Simulation summary

crystal	space group	method	remark	energy of mixing from Ba4SbI5 and Ba4SbCl5 in the C2/m structure [meV/atom]
Ba4SbI4Cl	Immm	r2SCAN	doubtful: the cell and its end members may not have kept one structure	19.30